Task: estimate the transition-state theory on ωB97M-V//r2SCAN+rVV10 result for the reaction O-H* + ZnEt2 → O-ZnEt* + C2H6 (first ligand exchange) on GaAs(110) surface terminated by one OH per top-layer Ga and one H per top-layer As (surface cell area 1.35 nm²) (remark: r2SCAN+rVV10 missed its lab check on barriers).
Answer: log10 of the reaction rate per free site in s⁻¹ from the gas at 1 Torr and 100 °C -0.7, log10 of the reaction rate per free site in s⁻¹ from the gas at 1 Torr and 200 °C -0.7, log10 of the reaction rate per free site in s⁻¹ from the gas at 1 Torr and 300 °C -0.7, log10 of the reaction rate per free site in s⁻¹ from the gas at 1 Torr and 400 °C -0.7, log₁₀ of the first-order rate constant for reaction from the adsorbed state, in s⁻¹, at 100 °C 1.1 and log₁₀ of the first-order rate constant for reaction from the adsorbed state, in s⁻¹, at 200 °C 3.4

Q: What does r2SCAN meta-GGA give for a Ga-on-Ta substitution in TaN (tantalum nitride) (P-62m, #189) (most stable of the symmetry-inequivalent sites, chemical-potential limits from the pure elements or the onset of spontaneous vacancies, other compounds neglected) (remark: not checked against measurements; may not be converged with the cell's size)?
A: The heat of solution of bulk gallium at the Ta-rich limit is 3.28 eV and the heat of solution of bulk gallium at the N-rich limit is 0.58 eV.

Task: estimate the transition-state theory on HSE06-D3(BJ)//r2SCAN+rVV10 result for the etch step Br2(g) → Br (on a further H) + Br (on a further Si), with the surface's Si-Si and Si-H parted, which frees HBr, with the surface's Si-H formed (the first reaction of Br2 near the Si-Si back bond of (*Si)2SiBr2; once the site has reacted with 1 HBr) on Si(111) with a full layer of H, one on each top Si atom (surface unit cell of 1.15 nm²) (remark: r2SCAN+rVV10 missed its lab check on barriers; another bond may react more easily).
Answer: log10 of the reaction rate per free site (s⁻¹) from the gas at 1 Torr and 25 °C -7.4, log10 of the reaction rate per free site (s⁻¹) from the gas at 1 Torr and 250 °C -3.4, log10 of the reaction rate per free site (s⁻¹) from the gas at 1 Torr and 600 °C -1.2, log10 of the first-order rate constant in s⁻¹ for reaction of the adsorbed reactant at 25 °C -3.9, log10 of the first-order rate constant in s⁻¹ for reaction of the adsorbed reactant at 250 °C 3.0 and log10 of the first-order rate constant in s⁻¹ for reaction of the adsorbed reactant at 600 °C 6.6

Task: estimate the HSE06 on r2SCAN geometries result for P-4m2 Si3Ge with 7.5×10²⁰ Se atoms/cm³ occupying 2.08% of the Si positions (ordered alloy, neutral dopant supercell, mm2 site bonded to 2 Si and 2 Ge, cell not relaxed after doping (undoped r2SCAN lattice), no spin-orbit) (remark: not checked against measurements; another form is close in energy, and other methods may prefer it; its carriers are neither clearly free nor bound).
Answer: calculated Δ(EC − EV) on doping for the host-like band edges 0.031 eV

Q: What does HISS give for a complex of antisite C on the Si sublattice and an interstitial F atom in 4H-silicon carbide (hexagonal Si site, spin moment 1 μB in charge state 0 and 0 μB in charge state -1, metastable in charge state -1) (remark: one charge is never the lowest (negative U); the pair isn't bound at some charges; this method missed its lab check)?
A: The (0/-) CTL above the VBM is 3.32 eV and the (0/-) CTL below the CBM is 0.36 eV.

Q: What does LAK ΔSCF on r2SCAN geometries give for an In atom (with a share of the trapped electrons; neighbours O at 2.06, 2.14, 2.26 and 2.35 Å; nearest metal Ga at 2.60 Å; 3.8 Å from the defect) at interstitial H (charge -1; as a hydroxyl; nearest metals Zn at 2.3 Å, Zn at 2.4 Å, Zn at 2.6 Å, Ga at 2.8 Å and Ga at 3.5 Å) in amorphous In-Ga-Zn-O (In:Ga:Zn = 1:2:1) (remark: not checked against measurements; a learned potential made the glass; metals trap two of the electrons, and in HSE06 such forms are almost never as stable as charge +1; includes a lasting rearrangement of the glass; without the cell's charged background, about 0.2 eV higher per unit of positive charge)?
A: The In 3d BE shift vs. mean In BE of the defect-free film is -0.26 eV.

Q: What does DD-RSH-CAM + a hydrogenic model with r2SCAN's band mass give for a Be-on-In substitution in In3AlAs4 (P-43m, #215) (chemically ordered alloy) (remark: spin-orbit coupling matters here, and is left out; this method missed its lab check)?
A: The (0/-) CTL above the VBM is 0.04 eV and the (0/-) CTL below the CBM is 1.11 eV.

Q: What does optB88-vdW//rev-vdW-DF2 give for CH3CH2I adsorbed on Mo(110) precovered with 2.3 (EtCp) per nm² (1.75 nm² cell) (remark: the same calculation in rev-vdW-DF2 missed its lab check on clean surfaces)?
A: The surface binding energy of the adsorbate, Eb (negative if bound) is -0.85 eV.

Q: What does r2SCAN+rVV10 on rescaled r2SCAN geometries give for B bound to the Nb vacancy in NbC (niobium carbide) (Fm-3m, #225) (B coordinated by 3 C) (remark: not checked against measurements)?
A: The binding energy Eb between the vacancy and the B interstitial (zero-point vibrations omitted, positive if binding is favourable) is 3.33 eV and the Eb(B–vacancy) for interstitial B (positive = bound, incl. r²SCAN ZPE) is 3.35 eV.

Task: estimate the HSE06 hybrid DFT result for F on O's site next to N on O's site in HfZrO4 (Pc) (polar orthorhombic phase, Hf and Zr in alternate (001) planes, charge -1, spin 1/2, on the O site with 1 Hf and 2 Zr at a mean 2.11 Å and the O site with 2 Hf and 2 Zr at a mean 2.19 Å, about C1 symmetry, nucleus: N with 2 Zr at 2.09 to 2.21 Å and 2 Hf at 2.11 to 2.17 Å, part of the defect, 4.65 Å from the atom with the most spin).
Answer: isotropic part of the nitrogen-14 hyperfine tensor -0.03 MHz, ¹⁴N anisotropic hyperfine constant b (A∥ = a + 2b) 0.03 MHz, ¹⁴N NQCC 0.66 MHz, η 0.47 and site spin magnetisation (Voronoi-cell integration) 0.000 electrons

Task: estimate the DFT (PBEsol) result for the band of the Si-O stretch of OH bonded to Si (mixed with the motion of the slab's own bonds; 5 modes per cell) at the reacting site after the step O-HfCl3* + Me2NNH2 → O-HfCl2(NHNMe2)* + HCl (earlier: HfCl4 binds at O-H and loses Cl as HCl) on alpha-cristobalite SiO2 (101) surface carrying 4.9 × 10¹⁴ single silanols/cm² (1.6 nm² supercell) (remark: such values missed their lab check in r2SCAN+rVV10; the product may have lower forms).
Answer: harmonic band position averaged over modes with intensities as weights 950 cm⁻¹

Q: What does HSE06 hybrid DFT give for an N vacancy with added H near the interface of SiO2 on the polar faces of GaN (SiO2/GaN interface 1, gallium-polar (0001) orientation of the GaN, 1.3 Å into the GaN) (remark: one site in one model; the defect moves or rebonds away from this site; includes a wider rearrangement of the stack; an unsure charge correction; its depth differs with its charge; not checked against measurements)?
A: The reaction energy ΔE of passivation by atom exchange with H2 molecules, for a Fermi level in the middle of the GaN band gap (ΔE < 0 if exothermic) is 0.34 eV.

Task: estimate the PW6B95-D3(BJ)//ωB97X-D3(BJ) result for the gas-phase ligand exchange Ti(N(CH3)2)2Cl2 + Al(CH3)3 → Ti(N(CH3)2)2(CH3)Cl + Al(CH3)2Cl (remark: not checked against measurements).
Answer: ΔH_rxn at 298 K 22.6 kJ/mol

Q: What does r2SCAN meta-GGA give for (100) cleavage of Si2N2O (disilicon dinitride oxide) (Cmc21, #36) (sinoite-type, c < b < a setting, cleavage plane through an atomic layer, its atoms divided between the two surfaces, both O-terminated) (remark: this cut was chosen for its relaxed work, and a flat one may break fewer bonds)?
A: The decohesion stress at 0.15 Å opening without atomic relaxation is 38.1 GPa, the decohesion stress at 0.3 Å opening without atomic relaxation is 52.3 GPa, the decohesion stress at 0.45 Å opening without atomic relaxation is 54.8 GPa, the decohesion stress at 0.6 Å opening without atomic relaxation is 51.7 GPa, the decohesion stress at 0.8 Å opening without atomic relaxation is 44.3 GPa and the decohesion stress at 1.05 Å opening without atomic relaxation is 34.1 GPa.

Q: What does CCSD(T)//ωB97X-D3(BJ) give for the gas-phase dissociation MoCp(NH2)2 → Mo(NH2)2 + Cp (remark: not checked against measurements; a ground state's spin is unsure)?
A: The bond dissociation energy D_0 is 3.50 eV.

Q: What does rev-vdW-DF2 give for CHCHCCHCH adsorbed on Al-terminated NiAl(100) (remark: this method missed its lab check)?
A: The reaction energy of formation from gaseous CH4 and gaseous H2 is 3.69 eV.

Task: estimate the r2SCAN+rVV10 result for a wurtzite ZnO(0001) capacitor with short-circuited W(110) electrodes (8 cation planes thick, bcc W strained to fit the film, single domain, planes counted from the interface that the polarization points away from) (remark: not checked against measurements; an interface reacted).
Answer: layer-resolved out-of-plane cation–anion polar shift (cation layer 7) 0.61 Å and layer-resolved out-of-plane cation–anion polar shift (cation layer 8) 0.10 Å

Q: What does harmonic transition-state theory on r2SCAN+rVV10//rev-vdW-DF2 give for SiHCl3* → SiHCl2* + Cl* on Ni-precovered Ni/Si-terminated NiSi(111) (7.8 Ni/nm²) (1.16 nm² surface supercell) (remark: the same calculation in rev-vdW-DF2 missed its lab check on clean surfaces' barriers; an adsorbed state may be short-lived; only an estimate, as no saddle converged)?
A: The 300 °C reverse rate constant per site at unit coverages, log10(k/s⁻¹) is 0.1.

Q: What does r2SCAN on HSE06 geometries give for a complex of a F-on-O substitution and an interstitial H atom in α-quartz germanium dioxide (P3121, #152) (charge +1, spin 1/2, about C1 symmetry, nucleus: O with 2 Ge at 1.74 to 1.76 Å, 3.24 Å from the atom with the most spin) (remark: this charge is never the stable one)?
A: The ¹⁷O quadrupolar coupling constant CQ is -7.25 MHz and the site spin magnetisation (Voronoi-cell integration) is 0.020 electrons.

Task: estimate the r2SCAN+rVV10 result for the band of the torsion of OH bonded to Hf (mixed with the motion of the slab's own bonds; one mode per cell) at the reacting site before the step O-H* + SiH3(NSi2H6) → O-SiH3* + disilazane on hydroxylated (-111) face of monoclinic-phase HfO2 with singly coordinated OH at 2.3 nm⁻² and bridging OH at 2.3 nm⁻² (1.3 nm² supercell) (remark: not checked against measurements; less sure, as it couples to atoms that were held).
Answer: out-of-plane IR intensity per cell 21 km/mol

Q: What does transition-state theory with Eckart tunneling on ωB97M-V//ωB97X-D3(BJ) give for the gas-phase protolysis Ru(CH3)Cp(CO)2 + CH3OH → Ru(CH3O)Cp(CO)2 + CH4 (remark: this method missed its lab check on rates)?
A: The log₁₀ reaction probability per collision (100 °C, high-pressure limit) is -26.6, the log₁₀ reaction probability per collision (200 °C, high-pressure limit) is -22.2, the log₁₀ reaction probability per collision (300 °C, high-pressure limit) is -19.3 and the log₁₀ reaction probability per collision (400 °C, high-pressure limit) is -17.3.

Task: estimate the LC-ωPBE-D3(BJ)/SMD//B3LYP-D4 result for the aqueous cleavage of the Si-O bond of Si-OH at a bridgehead of the cage Si(OSiH2O)3SiH (a cluster model of SiO2) by H3PO4 (3 additional explicit water molecules, 1 M etchant, associative mechanism) (remark: this method missed its lab check; the change with temperature is unreliable).
Answer: decadic logarithm of the Eyring–Polanyi rate per bond in s⁻¹ at 80 °C with etchant at 1 mol dm⁻³ 1.8 and decadic logarithm of the Eyring–Polanyi rate per bond in s⁻¹ at 160 °C with etchant at 1 mol dm⁻³ 1.7

Task: estimate the HSE06 hybrid DFT result for a complex of a Hf-on-In substitution and a W-on-In substitution in InGaZnO4 (IGZO) (P2/m, #10) (cation-ordered, two In sites, one 6-fold O-coordinated at a mean 2.19 Å, the other 6-fold O-coordinated at a mean 2.19 Å, total moment 1 μB (charge +3) and 2 μB (charge +2), metastable at charge +2) (remark: the pair isn't bound at some charges; such energies were too low in their lab check).
Answer: vertical electron photoionization energy of the defect in charge state +2 1.47 eV and vertical PL energy, valence band hole captured by the defect at q = +2 1.55 eV

Q: What does optB88-vdW//rev-vdW-DF2 give for the reaction CHCHCHCHCHO* + O* → CHCHCHCHCO* + OH* on the Pt(111) surface (remark: not checked against measurements)?
A: The energy of reaction with all species adsorbed separately is -0.42 eV.

Q: What does PW6B95-D3(BJ)//ωB97X-D3(BJ) give for the gas-phase reaction of copper acetylacetonate, Cu(acac)2, with atomic chlorine to form Cu(CH3C(O)CHC(CH2)O)(acac) and HCl (acac: acetylacetonate) (remark: the same calculation in ωB97M-V missed its lab check on transition metals' reaction enthalpies)?
A: The ΔH_rxn at 298 K is -40.6 kJ/mol.

Task: estimate the DFT (PBEsol) result for Ba-doped tetragonal (P42/nmc) Hf0.5Zr0.5O2 with Ba on 3.12% of cation sites and compensating vacancies on 1.56% of O sites (in-plane lattice fixed to the polar phase's (001) plane at -3% biaxial strain, most stable orientation of this phase, one Zr16Hf15BaO63 special quasirandom structure) (remark: the same calculation in r2SCAN+rVV10 missed its lab check; the tetragonal cell is distorted, and is tetragonal only on average).
Answer: energy referenced to the polar Pca21 film 13.4 meV per formula unit

Task: estimate the r2SCAN+rVV10 result for the band of the skeletal bend at N bonded to two C and two Ir (mixed with the rock of CH3 bonded to N; the highest in wavenumber of 3 such; one mode per cell) at the reacting site before the step NMe2* + H* → HNMe2 (earlier: HNMe2 dissociates at a bond to H) on clean Ir(111) surface (1.0 nm² supercell) (remark: such values missed their lab check in r2SCAN+rVV10).
Answer: harmonic wavenumber 527 cm⁻¹ and harmonic frequency with H replaced by D 449 cm⁻¹

Q: What does PBE0-D3(BJ)/SMD//B3LYP-D4 with 12 explicit outer waters give for the aqueous equilibrium [SiO(OH)3]⁻ + C6H6O ⇌ [SiO(C6H5O)(OH)2]⁻ + H2O (ligand, in any protonation state: phenolate) (remark: not checked against measurements, and ωB97M-V/SMD's mean absolute error on binding constants is 2.5 log units)?
A: The log K value for the reaction at 25 °C is -1.7.

Q: What does r2SCAN+rVV10 on r2SCAN geometries give for an added Sr atom in a-HfO2 (Fermi energy at midgap) (remark: not checked against measurements; a learned potential made the glass)?
A: The most stable charge state is 2 e.

Q: What does r2SCAN+rVV10 give for the reaction O-H* + Si(NCO)4 → O-Si(NCO)3* + HNCO (first ligand exchange) on α-Al2O3(0001) hydroxylated to 15.3 bridging OH/nm² (1.37 nm² surface cell)?
A: The top of the slab's occupied states referenced to vacuum before the step is -5.57 eV, the pre-reaction slab LUMO (vs. vacuum) is -0.60 eV, the E_HOMO (slab, vs. vacuum, after reaction, any gas product removed) is -6.33 eV and the post-reaction slab LUMO (vs. vacuum, any volatile product removed) is -1.40 eV.

Q: What does HISS + transition-state theory with a kT/h prefactor give for near-interfacial nitrogen vacancy in the HfO2/GaN(0001) system (6.2 Å into the GaN from interface 2, the N face, (000-1), of GaN against HfO2, total charge +2, reaction: H in the N vacancy → the vacancy + H on a nearby anion) (remark: one path at one site in one model; an end point may not be fully relaxed; a higher saddle may be missing; not checked against measurements)?
A: The base-10 logarithm of the zero-point-corrected forward rate in s⁻¹ at 125 °C is -18.7 and the base-10 logarithm of the zero-point-corrected forward rate in s⁻¹ at 400 °C is -5.5.

Task: estimate the r2SCAN meta-GGA result for an O atom (bonded to 2 In and 1 Ga at 1.85 to 2.24 Å) in amorphous In-Ga-Zn oxide (In:Ga:Zn = 3:2:1) (defect-free, quenched sample 4) (remark: such values missed their lab check; a learned potential made the glass).
Answer: ¹⁷O quadrupolar coupling constant C_Q 5.04 MHz and quadrupole asymmetry parameter η 0.41